(101) face of alpha-cristobalite SiO₂ carrying 4.9 hydroxyls per square nanometre as single silanols, C atom (in C10H10O3Sc; bonded to H and 2 C; C-C 1.35 to 1.49 Å) of the adsorbed product of the step O-Sc(C5H5)2* + O3 → O-Sc(C5H5)(C5H5O3)* (earlier: ScCp3 binds at O-H and loses Cp as CpH), adsorption density 0.61 nm⁻²
functional: r2SCAN ΔSCF on r2SCAN+rVV10 geometries
remark: its lab check passed, but had no case like this; the product may have lower forms
binding energy E_b of the carbon 1s level with respect to the vacuum level of the surface without adsorbates (calibrated to one measured line): 289.10 eV

amorphous HfO₂ with 6.7 F atoms/nm², C atom (bonded to 3 H and Al; C-Al 1.93 Å) of intact adsorbed AlMe2Cl, adsorption density 0.84 nm⁻²
functional: PBEsol ΔSCF on r2SCAN+rVV10 geometries
remark: its lab check passed, but had no case like this; one small patch, and a learned potential made the glass; the surface is metastable, as it has a lower form
binding energy E_b of the carbon 1s level with respect to the vacuum level of the surface without adsorbates (calibrated to one measured line): 288.35 eV

bare Si(111) reconstructed 2×2 with adatoms and rest atoms, C atom (bonded to H and 2 C; C-C 1.36 to 1.49 Å) of intact adsorbed aniline, adsorption density 0.65 nm⁻²
functional: HSE06 ΔSCF on r2SCAN+rVV10 geometries
remark: the real surface's full reconstruction is left out
binding energy E_b of the carbon 1s level with respect to the vacuum level of the surface without adsorbates (calibrated to one measured line): 288.33 eV